Calculated properties

1. Pd2Al3 [P-3m1], freestanding [2-1-10]-oriented nanowire, 0.49 nm in diameter,, wire stoichiometry Al3Pd2, 5 atoms in the 1D unit cell: RPBE on rescaled r²SCAN geometries (remark: not checked against measurements; partly reconstructed from the ideal cut) excess energy over the bulk crystal (0 K) 1.152 eV/atom, excess energy per nominal surface area (0 K) 1.38 J/m²
2. Al3Ti [I4/mmm], freestanding [100]-oriented nanowire, 1.29 nm in diameter,, D022, Al24Ti8 per repeat unit, i.e. 32 atoms: PBEsol on rescaled r²SCAN geometries (remark: not checked against measurements) excess energy over the bulk crystal (0 K) 0.649 eV/atom, excess energy per nominal surface area (0 K) 2.15 J/m²
3. AuAl2 [Fm-3m], freestanding 2.97-nm-thick (110)-oriented thin film, 14-atomic-layer-thick film: DFT-r2SCAN (remark: not checked against measurements) excess energy over the bulk crystal (0 K) 0.101 eV/atom, excess energy per nominal surface area (0 K) 1.34 J/m²
4. IrAl [Pm-3m], freestanding [100]-oriented nanowire, 2.44 nm in diameter,, wire stoichiometry Al52Ir52, 104 atoms in the 1D unit cell: DFT-r2SCAN (remark: not checked against measurements) excess energy over the bulk crystal (0 K) 0.351 eV/atom, excess energy per nominal surface area (0 K) 2.55 J/m²
5. RhSi [Pnma], freestanding [100]-oriented nanowire, 0.61 nm in diameter,, wire stoichiometry Rh6Si6, 12 atoms in the 1D unit cell: RPBE on rescaled r²SCAN geometries (remark: not checked against measurements) excess energy over the bulk crystal (0 K) 0.984 eV/atom, excess energy per nominal surface area (0 K) 1.73 J/m²
6. Mo3Si [Pm-3n], freestanding [110]-oriented nanowire, 0.87 nm in diameter,, wire stoichiometry Mo21Si7, 28 atoms in the 1D unit cell: RPBE on rescaled r²SCAN geometries (remark: not checked against measurements) excess energy over the bulk crystal (0 K) 1.135 eV/atom, excess energy per nominal surface area (0 K) 2.66 J/m²
7. Cu3Al [Pmmn], free-standing 0.45 nm thick (001) film, with the a axis shorter than b, 4 atomic layers, both faces Al/Cu-terminated and cut 0.77 Å above the next Cu layer: RPBE on rescaled r²SCAN geometries (remark: not checked against measurements) excess energy over the bulk crystal (0 K) 0.393 eV/atom, excess energy per nominal surface area (0 K) 1.12 J/m²
8. Nb [Im-3m], freestanding 1.82-nm-thick (111)-oriented thin film, 19-atomic-layer-thick film: DFT-r2SCAN (remark: not checked against measurements; magnetic here, unlike the bulk, perhaps spuriously) excess energy over the bulk crystal (0 K) 0.311 eV/atom, excess energy per nominal surface area (0 K) 2.48 J/m²
9. TaSi2 [P6_222], freestanding [10-10]-oriented nanowire, 0.45 nm in diameter,, wire stoichiometry Ta3Si6, 9 atoms in the 1D unit cell: PBEsol on rescaled r²SCAN geometries (remark: not checked against measurements; partly reconstructed from the ideal cut) excess energy over the bulk crystal (0 K) 1.919 eV/atom, excess energy per nominal surface area (0 K) 2.39 J/m²
10. W2N [I4_1/amd], freestanding 0.75-nm-thick (101)-oriented thin film, slab of 12 atomic layers with two tungsten-terminated surfaces, each cleaved 0.94 Å above the subsurface N/W layer: PBEsol on rescaled r²SCAN geometries (remark: not checked against measurements) excess energy over the bulk crystal (0 K) 0.669 eV/atom, excess energy per nominal surface area (0 K) 3.38 J/m²
11. HfN [Fm-3m], freestanding [111]-oriented nanowire, 0.61 nm in diameter,, wire stoichiometry Hf10N10, 20 atoms in the 1D unit cell: PBEsol on rescaled r²SCAN geometries (remark: not checked against measurements; partly reconstructed from the ideal cut) excess energy over the bulk crystal (0 K) 1.377 eV/atom, excess energy per nominal surface area (0 K) 2.97 J/m²
12. NiAl [Pm-3m], freestanding 5.06-nm-thick (110)-oriented thin film, 25-atomic-layer-thick film: PBEsol on rescaled r²SCAN geometries (remark: not checked against measurements) excess energy over the bulk crystal (0 K) 0.052 eV/atom, excess energy per nominal surface area (0 K) 1.81 J/m²
13. Al3Hf [I4/mmm], freestanding 2.88-nm-thick (001)-oriented thin film, D0₂₂ phase, N = 13 layers, double-sided Al termination: DFT-r2SCAN (remark: not checked against measurements) excess energy over the bulk crystal (0 K, surplus atoms referred to Al metal) 0.100 eV/atom, excess energy per nominal surface area (0 K, surplus atoms referred to Al metal) 1.36 J/m²